Calculated properties

HSE06 on r2SCAN geometries run on GaSb (gallium antimonide) (F-43m), titanium replacing gallium at the intrinsic stacking fault on the (111) plane, q = +1 (remark: not checked against measurements) finished: dopant segregation energy at the site closest to the fault plane, taken from the side of the polar fault with the lower dopant energy, negative values meaning segregation is favored = -0.094 eV